DFT results

crystal  system  theory  remark  E_B(Pt 4f7/2) (E_F = 0, calibrated to one experimental line) [eV]  Pt 4f7/2 relative binding energy (substrate line set to zero) [eV]
bare Pt(111)  surface Pt atom (bonded to 9 Pt, and to C of the adsorbate; 0.2 Å above the adsorbate-free surface's top heavy atom; one of 2 alike) beside the adsorbed product of the step ZnEt* → Zn* + Et* (earlier: ZnEt2 dissociates at its bond to Et), coverage 0.94 per nm²  RPBE ΔSCF on r2SCAN+rVV10 geometries  its lab check passed, but had no case like this; the program warned about the relaxation's electronic state; the product may have lower forms  71.44  0.38